formula; space group; method; volume [Å³ per atom]
HgIn4Ge4Si5As6; Pmn21; r2SCAN meta-GGA; 25